DFT results

At the GGA-PBEsol level, HfN on 14 monolayers of aluminum nitride on GaN at a strain of −2.4% with indium in channel monolayer 4 (remark: planes in order from the GaN) shows a sheet density of 40.3 10¹²/cm², a mean barrier height of 1.42 eV, a least buckling of a nitride plane of 0.59 Å, a depth of the electron gas of 7.71 Å and a subband splitting of 1.11 eV.